{"compound": "transition state of the gas-phase protolysis YCp3 + N2H4 → Y(NH2NH)Cp2 + CpH", "system": "on the S = 0 spin surface", "method": "ωB97X-D3(BJ)", "Y-C distance (breaking bond) [Å]": 2.80, "Y-C Mayer bond order (breaking bond)": 0.53, "H-N distance (breaking bond) [Å]": 1.44, "H-N Mayer bond order (breaking bond)": 0.27, "Y-N distance (forming bond) [Å]": 2.31, "Y-N Mayer bond order (forming bond)": 0.91}